| formula | system | functional | remark | quadrupole coupling C_Q of ¹⁷O [MHz] | field-gradient asymmetry η |
|---|---|---|---|---|---|
| a-InGaZnO$_{4}$ at a low density of 5.53 g/cm³ | O atom (bonded to 2 In and 1 Ga at 1.85 to 2.13 Å), defect-free, melt-quenched sample 2 | DFT (r2SCAN) | such values missed their lab check; a learned potential made the glass | 5.02 | 0.78 |